First-principles data

When Co(tmeda)Cl2 adsorbed on Co/Si-terminated CoSi(100) (tmeda: tetramethylethylenediamine) is calculated with RPBE//rev-vdW-DF2 (remark: the same calculation in rev-vdW-DF2 missed its lab check on binding energies), the harmonic free energy of adsorption at 10 Pa (200 °C) is 0.56 eV, the harmonic free energy of adsorption at 10 Pa (300 °C) is 0.90 eV and the harmonic free energy of adsorption at 10 Pa (400 °C) is 1.25 eV.